Computed values

formula, system, method, remark, vacuum level step across the film (positive-polarization side minus negative-polarization side) [eV]
Pca2_1 Hf0.5Zr0.5O2 (001) slab in vacuum (6 cation layers), "[001] polar axis, layer-by-layer Hf/Zr ordering, HCl adsorption on both faces (2 per face per 26 Å²), faces assigned by as-cut polarity", HSE06 on r²SCAN+rVV10 geometries, "not checked against measurements; the film left that phase as it relaxed, and what it became depends on the search; sensitive to the arrangement of H", 0.00
a free-standing (001) film of 12 cation layers cut from polar orthorhombic (Pca21) ZrO2, "polar axis c, with 1 × (OH⁻ added on the positive face and H⁺ added on the negative face) per 27 Å² cell", r²SCAN+rVV10, not checked against measurements; sensitive to the arrangement of H, 0.34
Pca2_1 HfO2 (101) slab in vacuum (8 cation layers), "P ∥ c, F⁻(ads) on the P+ face and substitutional F_O on the P− face, 2 of each per 36 Å² cell", r²SCAN on r²SCAN+rVV10 geometries, not checked against measurements; it may have no barrier to the lower form; only metastable, 0.46